We ran PET-MAD-S 1.6 (machine-learned potential) on Mo2 Nb2 Rh1 Ta1 [I4mm] and found that its transverse speed of sound in a polycrystal is 2.663 km/s and its elastic Debye temperature is 348.5 K. We ran DFT (PBEsol) on Cl1 Rb1 [P63/mmc] and found that its transverse speed of sound in a polycrystal is 1.658 km/s and its elastic Debye temperature is 168.7 K. In experiments on Cl1 Rb1 (rock salt, Fm-3m), the transverse speed of sound is 1.65 km/s (300 K, Hill average of single-crystal elastic constants, resonance). In experiments on Cl1 Rb1 (rocksalt, Fm-3m), the Debye temperature is 168 K (calorimetric, low-temperature limit). We ran r2SCAN meta-GGA on TiW [Cmmm] and found that its transverse speed of sound in a polycrystal is 2.236 km/s and its elastic Debye temperature is 297.4 K. We ran DFT (PBEsol) on Hf2 Se1 Te1 [Pc] and found that its transverse speed of sound in a polycrystal is 2.381 km/s and its elastic Debye temperature is 286.8 K.